DFT results

compound & symmetry & case & functional & remark & result \\
\hline
the reaction CHOH* → HCO* + H* on Si-terminated MnP-type RhSi(011) (axes b < a < c) & - & - & r2SCAN+rVV10//rev-vdW-DF2 & the same calculation in rev-vdW-DF2 missed its lab check & activation barrier from the adsorbed reactant 0.51 eV \\
a 5-layer stack of WS2 in AbA BcB AbA BaB CbC stacking & - & sites lettered from the bottom, anions in capitals & r2SCAN+rVV10 & not checked against measurements & valence band maximum relative to the vacuum above (at Γ) -5.254 eV; share of the valence band maximum on layer 1 from the bottom 9 %; share of the valence band maximum on layer 2 from the bottom 36 %; share of the valence band maximum on layer 3 from the bottom 35 %; share of the valence band maximum on layer 4 from the bottom 17 %; share of the valence band maximum on layer 5 from the bottom 3 % \\
a-InGaZnO$_4$ with a surface OH coverage of 6.9 per nm² & - & MoO2Cl2 adsorbed on a full inhibitor layer of butanethiol (bound by BuSH + OH* → C4H9S* + H2O; 5.2 per nm²), 1.16 nm² cell & transition-state theory on optB88-vdW//r2SCAN+rVV10 & not checked against measurements; one patch of a glass that a learned potential made; the slab has a lower form; with estimated vibrations & log10 of the rate constant of molecular desorption in s⁻¹ (250 °C) 12.5 \\
rutile-phase TiO$_2$ containing 1 Al and 1 Ta in place of Ti atoms per 8 formula units & - & lowest arrangement found, (110) film clamped to the lattice of RuO2, space group Cm, the ideal rutile cell's axes a ≤ b & LDA & not checked against measurements; for one orientation of the dopants & lattice constant a 4.465 Å; lattice constant b 4.465 Å; lattice constant c 3.077 Å; volume per formula unit 30.68 Å³; largest deviation of a cell angle from 90° 0.6 degrees \\
amorphous In$_2$O$_3$ (a-In$_2$O$_3$) & - & O atom (neighbours In at 2.07 Å (which has 5 O), In at 2.10 Å (5 O), In at 2.15 Å (7 O), In at 2.31 Å (5 O); 2.66 Å from the defect) at interstitial H (charge -1; as H on metal; nearest metals In at 1.9 Å, In at 2.0 Å, In at 2.8 Å, In at 2.8 Å and In at 3.1 Å) & HSE06 ΔSCF on r2SCAN geometries & not checked against measurements; a learned potential made the glass; usually not the lowest form at this charge; includes a lasting rearrangement of the glass; without the cell's charged background, about 0.2 eV higher per unit of positive charge & core-level O 1s binding-energy shift (relative to its element's mean in the defect-free film) -0.17 eV \\
amorphous SiO2 with 4.1 OH per nm² & - & reaction [C4H9O3P]H* + HfCp(NMe2)3 → [C4H9O3P]Hf(C5H5)(NMe2)2* + HNMe2 (HfCp(NMe2)3 = (cyclopentadienyl)tris(dimethylamido)hafnium) at a full inhibitor layer of butylphosphonic acid (bound by BuPO3H2 + OH* → PC4H10O3* + H2O; 3.4 per nm²), less one molecule per cell,, 1.45 nm² cell & ωB97M-V//r2SCAN+rVV10 & not checked against measurements; one patch of a glass that a learned potential made; the slab has a lower form & reaction energy (from the separated reactants to the adsorbed products) -2.14 eV; reaction energy (from the separated reactants to the separated products) -1.46 eV \\
third intermediate in the aqueous cleavage of the Si-Si bond of SiF-Si across the dimer of a nine-atom cage cut from Si(100) and capped with H (a cluster model of silicon) by F⁻ & - & 3 further explicit waters, etchant at 1 mol/L, associative path; at this point: with the bond broken and a new group on the center & ωB97M-V/SMD//B3LYP-D4 & - & intrinsic atomic orbital charge on the central Si 1.17 e; intrinsic atomic orbital charge on the leaving Si -0.44 e; Si-O Wiberg bond order (new bond) 0.28 \\
interstitial H in non-crystalline In-Zn oxide of metal ratio In:Zn = 2:1 & - & 168-atom sample no. 5 & HISS + transition-state theory with r2SCAN prefactors & a learned potential made the glass; the activation energy is too high, to judge by measurements & log10 of the defect's diffusivity in cm²/s (charge +1, at 100 °C) -20.0; log10 of the defect's diffusivity in cm²/s (charge +1, at 200 °C) -16.0; log10 of the defect's diffusivity in cm²/s (charge +1, at 300 °C) -13.4; log10 of the defect's diffusivity in cm²/s (charge +1, at 400 °C) -11.5 \\
β-Si$_3$N$_4$ (0001) facet functionalized with NH$_2$ at 6.0/nm² and NH at 6.0/nm² & - & C atom (bonded to H, O and 2 C) of intact adsorbed AlMe2(OiPr), coverage 0.67 per nm² & r2SCAN ΔSCF on r2SCAN+rVV10 geometries & not checked against measurements & core-level C 1s binding-energy shift (relative to C bonded to H, O and 2 C in gaseous AlMe2(OiPr)) -1.78 eV; initial-state part of the C 1s shift (relative to C bonded to H, O and 2 C in gaseous AlMe2(OiPr)) -0.85 eV; final-state (screening) part of the C 1s shift (relative to C bonded to H, O and 2 C in gaseous AlMe2(OiPr)) -0.93 eV \\
Ir_i in amorphous Al$_2$O$_3$ & - & charge -1, mean over cells' lowest sites & r2SCAN & a learned potential made the glass & Bader charge of Ir -0.99 e; net spin moment 0 μB \\
gaseous SnHBr3 & - & name: tribromohydridotin & CCSD(T)//ωB97X-D3(BJ) & not checked against measurements & vertical ionization energy 10.85 eV; adiabatic ionization energy 10.20 eV; vertical electron affinity 0.72 eV; adiabatic electron affinity 1.99 eV; anion vertical detachment energy 3.07 eV \\
I_Cu in Cu(111) (site depth 2.1 Å) & - & - & rev-vdW-DF2 & this method missed its lab check on pure metals; metastable, as a structure with a displaced host atom lies over 1 eV lower & substitution energy (I taken from gaseous HI minus ½ H2, Cu returned to solid Cu) 2.24 eV; segregation energy (from the like site 4.1 Å deep, negative if this site is favored) -0.17 eV \\
clean GaN(0001) 2x2, Ga adatom model & - & reaction SiH4(g) → SiH3* + H* (dissociative adsorption; SiH3 goes to the Ga adatom and H to the Ga rest atom) at an adatom and the nearest rest atom (bare Ga and bare Ga), 1.05 nm² cell & transition-state theory on r2SCAN+rVV10 & this method missed its lab check on barriers; other bonds change too & log10 of the rate of crossing the barrier in s⁻¹ (from the gas at 1 Torr, per free site, 700 °C) 4.0; log10 of the rate of crossing the barrier in s⁻¹ (from the gas at 1 Torr, per free site, 900 °C) 3.9; log10 of the rate of crossing the barrier in s⁻¹ (from the gas at 1 Torr, per free site, 1100 °C) 3.8; log10 of the rate constant of crossing the barrier in s⁻¹ (from the adsorbed state, 700 °C) 10.4; log10 of the rate constant of crossing the barrier in s⁻¹ (from the adsorbed state, 900 °C) 10.7; log10 of the rate constant of crossing the barrier in s⁻¹ (from the adsorbed state, 1100 °C) 10.9 \\
organosilicate glass (SiCOH) with one methyl group to three Si (modelled as Si30C10O55H30) & - & reaction Si-CH3 + HF → Si-F + CH4 of one molecule with one Si-CH3 bond, mean over 3 typical bonds & r2SCAN on r2SCAN+rVV10 geometries & barely checked against measurements; the glass is a bond-switching model; probably about 0.2 eV too low, to judge by coupled cluster on molecules & transition-state energy (relative to the free gas and the empty glass) 1.50 eV; activation barrier (from the molecule's lowest state beside the bond) 1.88 eV \\
the gas-phase dissociative electron attachment e⁻ + Si(nBu)Cl3 → SiCl3 + nBu⁻ & - & - & r2SCAN-D4//ωB97X-D3(BJ) & not checked against measurements & thermochemical threshold energy at 0 K 3.73 eV \\
monoclinic (P21/c) Hf$_{0.5}$Zr$_{0.5}$O$_2$ with Y on 3.12% and Gd on 3.12% of cation sites and compensating vacancies on 1.56% of O sites & - & stress-free, one quasi-random Hf15Zr15YGdO63 cell & r2SCAN & not checked against measurements & energy relative to the polar Pca21 phase -43.0 meV per formula unit \\
slab model of the orthorhombic Pca21 ZrO$_2$ (001) surface (free-standing, 4 cation layers) & - & polar axis c, 1×2 cell, with 1 × (O²⁻ added on the positive face and O²⁻ taken off on the negative face) per 53 Å² cell & r2SCAN+rVV10 & not checked against measurements & energy of the crystal that it was cut from relative to the bulk monoclinic (P21/c) phase 34.8 meV per cation \\
magnesium oxide & Fm$\bar{3}$m & magnesium recoil atom, bonded to 6 O, 184-atom cell at 0 K, kicked along [-0.03 0.87 1], 41° from pointing at a bonded neighbour, on a line that passes 0.2 Å from the Mg atom 3.0 Å ahead, one trajectory after a recoil of 39.1 eV & RPBE on r2SCAN geometries & not checked against measurements; may depend on the cell's size, as an interstitial ended nearer an image of its vacancy & energy stored in the relaxed damage 10.22 eV \\
clean NiAl(110) slab & - & C atom (bonded to H and 2 C, and to Ni of the surface; one of 4 alike) of intact adsorbed CpH, coverage 1.08 per nm² & r2SCAN ΔSCF on r2SCAN+rVV10 geometries & not checked against measurements & core-level C 1s binding-energy shift (relative to C bonded to H and 2 C in gaseous CpH, 1.35 and 1.49 Å from its heavy neighbours, after adding the adsorbate-free surface's work function) -0.98 eV; initial-state part of the C 1s shift (relative to C bonded to H and 2 C in gaseous CpH, 1.35 and 1.49 Å from its heavy neighbours, after adding the adsorbate-free surface's work function) 2.00 eV; final-state (screening) part of the C 1s shift (relative to C bonded to H and 2 C in gaseous CpH, 1.35 and 1.49 Å from its heavy neighbours, after adding the adsorbate-free surface's work function) -2.98 eV \\
SiC & P63mc & interstitial Na at the stacking fault (4,1) on (0001), 4H polytype, Zhdanov numbers counted towards the Si face, charge +1 & PBEsol on rescaled r2SCAN geometries (VASP) & not checked against measurements; uncertain by about 0.005 eV from the potential step across the fault & segregation energy (on the lowest site in or beside the fault, negative if bound, from the side of the polar fault on which the guest's energy is lower) 0.114 eV \\
reaction NH$_2$* + O* → NH* + OH* on the Rh(111) surface & - & - & harmonic transition-state theory on rev-vdW-DF2 & this method missed its lab check on barriers & log10 of the forward rate constant in s⁻¹ (200 °C, per site at unit coverages) 1.4; log10 of the forward rate constant in s⁻¹ (300 °C, per site at unit coverages) 3.4; log10 of the forward rate constant in s⁻¹ (400 °C, per site at unit coverages) 4.9; log10 of the backward rate constant in s⁻¹ (300 °C, per site at unit coverages) 2.9 \\
clean Mo(110) & - & Cl atom (bonded to Hf, and to 3 Mo of the surface; one of 2 alike) of intact adsorbed HfCp2Cl2, coverage 0.89 per nm² & r2SCAN on r2SCAN+rVV10 geometries & at best metastable, as a reacted form is lower & Bader charge of Cl (ground state) -0.72 e; Bader charge of Cl (with the core hole, counting its charge) -0.17 e; adsorbate's gain of Bader electrons with the core hole (which overstates the charge transfer) 0.59; range of the initial-state Cl 2p3/2 shifts over the like atoms (highest less lowest) 0.09 eV \\
hydroxylated hexagonal La$_2$O$_3$(0001) (rearranged, surface OH) with 0.8 HCl/nm² adsorbed & - & reaction HCl(g) → HCl(surface, split or whole), 1.20 nm² cell & RPBE//r2SCAN+rVV10 & not checked against measurements & mean reaction energy (from zero up to this coverage) -1.71 eV \\
aqueous conversion of [Hg(C2H8N2)(H2O)3]²⁺ (distorted square pyramidal, singlet, ligand bound by 2 amine N) to [Hg(C2H9N2)(OH)]²⁺ (linear, singlet, ligand bound by 1 amine N, protonated at amine N) & - & balanced by liquid water; ligand, in any protonation state: ethylenediamine & r2SCAN-D4/SMD//B3LYP-D4 with no outer waters & not checked against measurements & standard Gibbs energy change at 25 °C -18.9 kJ/mol \\
otherwise H-covered Si(001)-2×1 with unrebonded SB steps & - & reaction B2H6(g) → BH3* + BH3(g) (dissociative adsorption) at two neighbouring atoms of a step's edge (bare Si and bare Si), 4.73 nm² cell & r2SCAN+rVV10 & not checked against measurements & adsorption energy before reaction (negative if bound) -0.22 eV; reaction energy (from the separated reactants to the separated products) 1.07 eV \\
solution-phase equilibrium [Zn(H$_3$SiO$_4$)(H$_2$O)$_5$]⁺ ⇄ [Zn(H$_3$SiO$_4$)(OH)(H$_2$O)$_4$] + H⁺ (solvent: water) & - & ligand, in any protonation state: silicate & PBE0-D3(BJ)/SMD//B3LYP-D4 with no outer waters and a literature proton hydration energy & the same calculation in ωB97M-V/SMD missed its lab check; the method's mean absolute error on like measurements is 4.1 log units & pKa at 25 °C 10.8 \\
zircon-type ZrSiO$_4$ & - & Zr-site vacancy ($\mathrm{V_{Zr}}$), charge -3, spin 1/2, about Cs symmetry & PBEsol on HSE06 geometries & this charge is never the stable one; the state is in doubt & net spin on all the O atoms 1.02 electrons; net spin on all the Si atoms -0.01 electrons; net spin on all the Zr atoms -0.01 electrons \\
Hf$_{0.5}$Zr$_{0.5}$O$_2$ doped with 12.5% Nb (cation-site basis) in the polar orthorhombic Pca2_1 phase, with 3.12% cation vacancies (cation-site basis) as charge compensation & - & stress-free, one quasi-random Zr14Hf13Nb4O64 cell, uniform polarization reversal through the tetragonal structure & PBEsol & not checked against measurements; the tetragonal structure is no minimum here, so the path may pass by others & energy of the reversed state relative to the start, with the dopants left in place 5.3 meV per formula unit; spontaneous polarization (half the charge switched along c) 55.9 μC/cm² \\
C at the asymmetric 52.2° grain boundary (3 -4 0)/(2 -11 10) (Σ75) in fcc Ir & - & lowest arrangement found, 1.8 solute atoms per nm² & RPBE & not checked against measurements & segregation energy from its most stable site in bulk Ir (negative if bound) (mean per solute atom) -1.62 eV \\
amorphous TiO2 with 4.1 OH per nm² & - & reaction [C4H9S]* + Ti(NMe2)4 → NMe2* + [C4H9S]Ti(NMe2)3 (Ti(NMe2)4 = tetrakis(dimethylamido)titanium) at a full inhibitor layer of butanethiol (bound by BuSH + OH* → C4H9S* + H2O; 2.7 per nm²), less one molecule per cell,, 1.46 nm² cell & HSE06-D3(BJ)//r2SCAN+rVV10 & not checked against measurements; one patch of a glass that a learned potential made & reaction energy (from the separated reactants to the separated products) 0.21 eV \\
non-crystalline In–Ga–Zn oxide with [In]:[Ga]:[Zn] = 2:1:3 & - & Ga atom (bonded to 4 O; 3.95 Å from the defect) at an O vacancy holding two H (charge +2; as one H on metal and a hydroxyl; the missing O was bonded to 1 In and 3 Zn; nearest metals Zn at 1.7 Å, Zn at 2.2 Å, Zn at 2.2 Å, In at 2.5 Å and Zn at 3.0 Å) & LAK on r2SCAN geometries & such values missed their lab check; a learned potential made the glass & quadrupole coupling C_Q of ⁷¹Ga 19.9 MHz \\
gold & Fm$\bar{3}$m & Au-site Si at the (111) ISF & r2SCAN (VASP) & not checked against measurements; a lower structure may be missing & segregation energy (on the site nearest the fault plane, negative if bound) -0.048 eV \\